compound & symmetry & case & functional & result \\
\hline
monoclinic AsSBr & P2$_{1}$/m, monoclinic & 2D slab, 3 layers & HSE06+D3 & ionization potential (IP) 6.65 eV \\
tetragonal CuCd$_{2}$GaTe$_{4}$ & I-42m, tetragonal & - & hybrid DFT (HSE06) & volume per atom 31.3 Å3/atom \\
In4AsSb3 & I-42m & - & hybrid DFT (HSE06) & calculated band-gap energy 0.21 eV \\
Sr6Zn5Al & Cmmm & Ba substituting for Sr (8-fold site), 8.33% Ba & BEEF-vdW & density of states N(E) averaged over approximately E$_{F}$ ± 0.4 eV 0.730 states/eV per atom \\